{"formula": "ScAl3O6", "sg": "Cm", "case": "+1% biaxial strain in the (100) plane", "xc": "CHGNet 0.3.0+D3(BJ) (machine-learned potential)", "mean atomic volume [Å^3/atom]": 9.8}
{"formula": "Ge3Si3N8", "sg": "Imm2, #44", "xc": "DFT-PBE", "mean atomic volume [Å^3/atom]": 9.3}
{"formula": "W3TiS4Te4", "sg": "Pm, #6", "xc": "vdW-DF-C09", "DOS near EF (about ±0.4 eV) [states/eV per atom]": 0.455}
{"formula": "hafnium titanium nitride HfTiN2", "sg": "P4/mmm, #123", "case": "+1.5% shear deformation between [110] and [001]", "xc": "DFT-PBEsol", "DOS near EF (about ±0.4 eV) [states/eV per atom]": 0.375}
{"formula": "InAlBi2", "sg": "R-3m", "xc": "PET-OMAD-S (machine-learned potential)", "remark": "without LO-TO splitting", "highest phonon wavenumber at q = 0 (without LO–TO splitting) [1/cm]": 182}
{"formula": "VMo3Te2S6", "sg": "Pm, #6", "case": "under uniaxial strain of +0.8% in the [100] direction", "xc": "DFT (LDA)", "mean atomic volume [Å^3/atom]": 18.8}
{"formula": "α-magnesium chloride", "measured": "density = 2.325 g/cm³ (chloromagnesite), a = 3.636, c = 17.666 Å (chloromagnesite)", "xc": "rev-vdW-DF2", "crystal density [g cm⁻³]": 2.379, "⟨dNN⟩ [Å]": 2.506, "cell parameter a [Å]": 3.631, "lattice constant c [Å]": 17.45, "avg. NN distance at the Mg site (6 neighbors) [Å]": 2.506}
{"formula": "CsCl-type LiPb", "xc": "r2SCAN+rVV10", "DOS near EF (about ±0.2 eV) [states/eV per atom]": 0.313, "mean carrier speed at the Fermi energy [10⁵ m/s]": 15.32}
{"formula": "IrSn2", "sg": "Fm-3m", "xc": "DFT-PBEsol", "wavenumber of the lowest-lying optical phonon at the Brillouin zone centre (negative if imaginary) [1/cm]": 145.2}
{"formula": "barium aluminum niobate", "sg": "P4/mmm, #123", "case": "lattice fixed to that of Pb2AlNbO6", "xc": "DFT-PBE", "⟨dNN⟩ [Å]": 2.121, "avg. NN distance at the Ba site (12 neighbors) [Å]": 2.814}
{"formula": "molybdenum tungsten sulfide Mo3WS8", "sg": "Imm2, #44", "xc": "rev-vdW-DF2", "calculated smallest direct gap [eV]": 1.508}
{"formula": "ZnSiN2", "sg": "P3m1", "case": "+3% biaxial strain in the (11-20) plane, other dimensions held", "xc": "PET-MAD-S 1.6 (machine-learned potential)", "strain energy Es [meV atom⁻¹]": 24.32, "mean in-plane stress (negative in compression) [GPa]": 11.44}